Zn$_{0.78}$Si$_{0.22}$O$_{1.22}$ glass
functional: r2SCAN with HSE06's shift
remark: a learned potential made the glass
real part of the refractive index at 633 nm: 1.847

amorphous In73Si12Ga10Hf5 oxide
functional: r2SCAN with HSE06's shift
remark: a learned potential made the glass
real part of the refractive index at 633 nm: 2.010

Sn$_{0.57}$In$_{0.22}$Zn$_{0.11}$Ga$_{0.1}$O$_{1.73}$ glass
functional: r2SCAN with HSE06's shift
remark: a learned potential made the glass
real part of the refractive index at 633 nm: 2.082

Sn$_{0.8}$Ga$_{0.2}$O$_{1.9}$ glass
functional: r2SCAN with HSE06's shift
remark: a learned potential made the glass
real part of the refractive index at 633 nm: 2.057

In$_{0.68}$Zn$_{0.32}$O$_{1.34}$ glass
functional: r2SCAN with HSE06's shift
remark: a learned potential made the glass
real part of the refractive index at 633 nm: 2.158

Si–N glass (75 at.% Si and 25 at.% N, ρ = 2.448 g/cm³)
functional: r2SCAN with HSE06's shift
remark: a learned potential made the glass; this method failed a lab check: refractive index
real part of the refractive index at 633 nm: 3.581

Zn$_{0.72}$In$_{0.2}$Sn$_{0.08}$O$_{1.18}$ glass
functional: r2SCAN with HSE06's shift
remark: a learned potential made the glass
real part of the refractive index at 633 nm: 2.125

amorphous In19.1Zn12.6Si6.5Sn2.4O59.3
functional: r2SCAN with HSE06's shift
remark: a learned potential made the glass
real part of the refractive index at 633 nm: 1.984

amorphous Zn35Sn27In26Si12 oxide
functional: r2SCAN with HSE06's shift
remark: a learned potential made the glass
real part of the refractive index at 633 nm: 2.010

In$_{0.87}$Zn$_{0.13}$O$_{1.435}$ glass
functional: r2SCAN with HSE06's shift
remark: a learned potential made the glass
real part of the refractive index at 633 nm: 2.172

In$_{0.79}$Ga$_{0.16}$Si$_{0.05}$O$_{1.525}$ glass
functional: r2SCAN with HSE06's shift
remark: a learned potential made the glass
real part of the refractive index at 633 nm: 2.072

amorphous Si70B24Ti6 oxide
functional: r2SCAN with HSE06's shift
remark: a learned potential made the glass
real part of the refractive index at 633 nm: 1.487